Simulation summary

formula  symmetry  case  theory  result
RhCuF₆  C2/m, no. 12  C2/m-ordered, unlike-pair fraction 33%  DFT (r2SCAN)  magnetic moment 0.2 μB per atom
CuNCO  Cm, no. 8  -  hybrid DFT (HSE06)  computed direct gap E_g,dir 4.370 eV; hole effective mass m_h* harmonically averaged over directions 2.987 m₀
MgCo₂BiO₆  R3, no. 146  (0001) in-plane biaxial strain of -1%  DFT (r2SCAN)  cell parameter a 5.128 Å; unit cell dimension c 13.15 Å; crystal density 7.441 g/cm^3; mean nearest-neighbor separation 1.941 Å; shortest Mg–neighbor distance in the first coordination shell 2.069 Å; maximum distance from Mg to its first-shell neighbors 2.115 Å
Sc₃MoN₄  P2/c, no. 13  -  PET-OMat-S (machine-learned potential)  formation energy per atom -1.6 eV atom⁻¹